Simulation summary

We ran r²SCAN with a full core hole on an O atom (neighbours In at 2.09 Å (which has 6 O), In at 2.09 Å (6 O), In at 2.16 Å (6 O)) in InGaZnO4 in a low-density amorphous state at 5.53 g/cm³ (defect-free quenched configuration #3, spectral broadening 1 eV, measured ZnO peak used as the energy calibration standard) (remark: not checked against measurements; a learned potential made the glass) and found that its oxygen K-edge photoabsorption cross section at peak 1 of 3 is 1.35 Mb, its O K-edge XANES peak height (absolute cross section, 2nd of 3 peaks) is 0.83 Mb and its absolute height of the 3rd of 3 oxygen K-edge absorption peaks is 0.39 Mb.

We ran ωB97M(2)//PBE0-D3(BJ) on the gas-phase reaction In(OEt)3 + H2O → In(OH)(OEt)2 + EtOH (remark: not checked against measurements) and found that its reaction enthalpy change, ΔH_rxn (298 K) is 2.0 kJ/mol.

We ran HSE06 hybrid DFT on Cu incorporated on the Si sublattice in sinoite (Si2N2O) (charge 0, spin 3/2, about C1 symmetry, nucleus: Cu with 1 O at 1.81 Å and 3 N at 1.87 to 1.89 Å, part of the defect and with the most spin) (remark: transition-metal guests' couplings missed their lab check; the orbital term is left out, and may be large) and found that its axial hyperfine parameter b of copper-63 (A∥ = a_iso + 2b) is 35.0 MHz.

We ran GGA-PBEsol on the band of the O-H stretch of OH bonded to Si (2 modes per cell) at the reacting site before the step O-H* + SiHCl3 → O-SiHCl2* + HCl on amorphous SiO2 with a surface OH density of 4.1 nm⁻² (computational cell 1.5 nm² in area) (remark: not checked against measurements; one small patch, and a learned potential made the glass) and found that its IR intensity per cell from the dynamic dipole normal to the surface is 67 km/mol.

When the reaction O-[C4H12NSi]* + MoO2Br2 → O-MoOBr2(O[C4H12NSi])* at a full inhibitor layer of bis(dimethylamino)dimethylsilane (bound by SiMe2(NMe2)2 + H* → SiC4H12N* + C2H7N; 1.8 per nm²), less one molecule per cell, on a-Al2O3 (7.2 OH/nm²) (at a gas pressure of 10 Pa, in a 1.11 nm² simulation cell) is calculated with transition-state theory on r²SCAN+rVV10 (remark: not checked against measurements; an unconfirmed saddle; one patch of a glass that a learned potential made; other bonds change too; the slab has a lower form; with estimated vibrations), the log10 of the attempt frequency for reaction from the adsorbed state in s⁻¹ at 400 °C is 13.2 and the log10[k(400 °C)/s⁻¹] for the adsorbed precursor state reacting is 1.6.

When a surface O atom (bonded to H and 2 Zn; accepting an H bond from O; 0.2 Å above the adsorbate-free surface's top heavy atom) beside the adsorbed product of the step O-H* + InMe3 → O-InMe2* + CH4 on hydroxylated wurtzite ZnO(0001), with 5.6 bridging OH per nm² (coverage 0.92 per nm²) is calculated with r²SCAN+rVV10 (remark: the slab has an unscreened polarization field; the product may have lower forms), the internuclear distance of the oxygen-hydrogen bond is 0.96 Å, the length of the shortest oxygen–zinc bond is 2.06 Å, the longest O–Zn bond length is 2.08 Å and the H-to-acceptor distance in the hydrogen bond received from oxygen is 2.06 Å.

We ran rev-vdW-DF2//r²SCAN+rVV10 on the reaction Co(hfac)* + Cl* + Hhfac(g) → Co(hfac)2* + HCl(g) at a top Co atom (originally bonded to 5 Cl) on (10-14) facet of CoCl2 (periodic surface cell, 1.49 nm² in area) (remark: not checked against measurements; crowded by its periodic images) and found that its energy change on ligand uptake is 0.16 eV.

We ran RPBE ΔSCF on r²SCAN+rVV10 geometries on an O atom (bonded to Al and 2 Ru of the surface; one of 3 alike) of reacted O3 (split into 3 × O (on Al and Ru)) on pristine RuAl (110) facet (θ = 1.00 nm⁻²) (remark: not checked against measurements; other products may be lower) and found that its O 1s binding energy shift relative to O bonded to O in gas-phase O3, after adding the work function of the adsorbate-free surface is -7.22 eV.

When the gas-phase dissociation Al(MeCp)⁺ → Al⁺ + MeCp is calculated with ωB97M-V//ωB97X-D3(BJ) (remark: not checked against measurements), the fragmentation energy at 0 K is 2.11 eV.

When a surface Hf atom (bonded to 6 O, and to Cl of the adsorbate; 1.0 Å below the adsorbate-free surface's top heavy atom; one of 2 alike) beside intact adsorbed MoO2Cl2 on bare monoclinic HfO2(-111) (coverage 0.76 per nm²) is calculated with r²SCAN on r²SCAN+rVV10 geometries, the ground-state Bader charge of Hf is 2.61 e, the Hf Bader charge (core-hole state, incl. hole charge) is 2.73 e and the range of initial-state Hf 4f7/2 core-level shifts among like atoms (max − min) is 0.10 eV.

When Hf0.5Zr0.5O2 with the monoclinic P21/c structure and 6.25% cationic substitution by Ge (epitaxially strained to the (001) plane of the polar phase at -1% biaxial strain, in its own lowest-energy orientation, single Hf15Zr15Ge2O64 SQS) is calculated with GGA-PBEsol (remark: not checked against measurements), the shortest pseudocubic lattice parameter is 4.964 Å, the length of the middle pseudocubic axis is 5.214 Å and the max(a_pc, b_pc, c_pc) is 5.302 Å.

When N2 on the bare Cu2O(111) surface (associative (non-dissociative) adsorption at 0.81 nm⁻²) is calculated with r²SCAN+rVV10 (remark: distant slab atoms move, so it may depend on the cell's size; the surface is metastable, as it has a lower form), the shortest N(adsorbate)-Cu(surface) bond length is 1.81 Å and the largest-magnitude change in N-N bond length on adsorption (signed) is 0.010 Å.

We ran r²SCAN+rVV10 on the reaction Si-C + H2O → Si-OH + H-C of one molecule with one Si-C bond in amorphous SiCN:H dielectric whose H atomic fraction is 21% (represented by Si46N32C26H28) (one bond picked for low TS energy, initial length 1.92 Å, attacked Si coordination: 2 N + 2 C, leaving C coordination: 1 H + 3 Si (84°, 111°, 113° to the bond), values for the product) (remark: the glass is a bond-switching model) and found that its partial charge of the attacked silicon from Bader analysis is 3.05 e, its QTAIM charge of the leaving C atom is -1.51 e, its Bader charge q of the O from the incoming molecule is -1.50 e and its Bader charge of the transferred hydrogen is 0.07 e.

We ran rev-vdW-DF2 on the reaction SiBr3* → SiBr2* + Br* on Si/Ti-terminated C54-TiSi2(131) (axes a < b < c) (remark: this method missed its lab check; a reactant or product has no intact minimum; further bonds break past the saddle) and found that its reaction barrier measured from the adsorbed reactant is 0.08 eV.

We ran rev-vdW-DF2 on O placed in a single Ti vacancy 1.3 Å below the γ-TiAl(110) surface with Al termination (hkl relative to the 4-atom cell axes, relaxed O position is off-site) (remark: this method missed its lab check on pure metals) and found that its O-for-Ti substitutional energy with μ(O) = E(H2O, gas) − E(H2, gas) and μ(Ti) = E(solid Ti) per atom is -0.52 eV and its impurity segregation energy, E(this site) − E(same site type 4.2 Å deep) is -0.54 eV.

When the reaction H* + H* → H2(g) (recombinative desorption) at the two atoms of one dimer (Si-H and Si-H) on Si(001)-(2×1):H at an in-plane strain of +3.0% (slab model with a 2.51 nm² lateral cell) is calculated with HSE06-D3(BJ)//r²SCAN+rVV10 with a CCSD(T) cluster correction (remark: r2SCAN+rVV10 missed its lab check on barriers), the E_act is 2.85 eV and the reverse reaction barrier relative to the adsorbed product state is 0.79 eV.